Computed values

[GGA-PBEsol] C4TaZr4 [I4/m, #87]: average volume per atom = 13.7 Å3/atom
[GGA-PBEsol] Hf4NiPtSi6 [Fmm2]: average volume per atom = 15.8 Å3/atom
[r²SCAN] Nb2MnFe2Al [Cmcm]: average volume per atom = 13.9 Å3/atom
[GGA-PBEsol] IrPtSc2 [P4/mmm, #123]: average volume per atom = 16.8 Å3/atom